Simulation summary

crystal & symmetry & case & theory & remark & distance between Mo and its 4 nearest N neighbours [Å] & harmonic molybdenum–nitrogen stretch constant for the 4 closest nitrogen atoms [eV/Å²] \\
\hline
wurtzite GaN & P63mc & Mo on Ga's site, charge +3 & PBEsol & from a small supercell, whose images affect the defect strongly & 1.87 & 19.1 \\